Simulation summary

formula & space group & case & theory & remark & result \\
\hline
CsNaLiTaS₄ & I-4, no. 82 & P = 2 GPa & r2SCAN & - & lowest zone-center optical phonon frequency (negative if imaginary) 52.26 1/cm; mean high-frequency relative permittivity 4.005; directionally averaged long-wavelength refractive index 2.001; double refraction (n_e − n_o) 0.040 \\
Li₂TiF₆ (lithium titanium fluoride) & P-31m, no. 162 & - & PBEsol & - & lowest zone-center optical phonon frequency (negative if imaginary) 168.6 1/cm; mean high-frequency relative permittivity 2.580; directionally averaged long-wavelength refractive index 1.606; double refraction (n_e − n_o) 0.019 \\
Ag3BiSe4 & C2/m & - & HSE06 & - & lowest zone-center optical phonon frequency (negative if imaginary) -78.35 1/cm \\
CdZn₃Se₂Te₂ & R3m, no. 160 & +1.5% uniaxial strain parallel to [11-20] & HSE06 & - & lowest zone-center optical phonon frequency (negative if imaginary) 30.44 1/cm \\
Cr₇Ir intermetallic & I4/mmm, no. 139 & - & SevenNet-0 (machine-learned potential) & - & lowest zone-center optical phonon frequency (negative if imaginary) 80.38 1/cm \\
Ga₄N₃As & Pmm2, no. 25 & - & GFN1-xTB (tight binding) & - & lowest zone-center optical phonon frequency (negative if imaginary) 60.54 1/cm \\
Ba2Zn2AsSbF2 & P4mm & -1.5% uniaxial strain along [100] & GAM & doubtful: the k-mesh, or the interpolation on it, may be too coarse & lowest zone-center optical phonon frequency (negative if imaginary) -28.67 1/cm \\
AgBiOSe & P4/nmm & -3% biaxial strain in the (110) plane & r2SCAN & - & lowest zone-center optical phonon frequency (negative if imaginary) 29.54 1/cm \\
In₂O₃ (indium oxide) & Pbcn, no. 60 & biaxially strained by +1.5% in the (010) plane & r2SCAN & - & lowest zone-center optical phonon frequency (negative if imaginary) 93.98 1/cm \\
In₂AlGaTe₄ (indium aluminum gallium telluride) & P1, no. 1 & - & r2SCAN & - & lowest zone-center optical phonon frequency (negative if imaginary) 16.93 1/cm \\
Co₂AlSi (cobalt aluminum silicide) & Fm-3m, no. 225 & +1.6% biaxial (110) strain at constant perpendicular cell length & HSE06 & - & lowest zone-center optical phonon frequency (negative if imaginary) 234.9 1/cm \\
Tl₄As₃Bi & P-43m, no. 215 & - & MACE-MPA-0 (machine-learned potential) & - & lowest zone-center optical phonon frequency (negative if imaginary) 12.31 1/cm \\